Computed values

Crystal  Space group  Case  Method  Surface energy [J/m2]
CuAu₈  #139  (301) surface  DFT-r2SCAN  0.91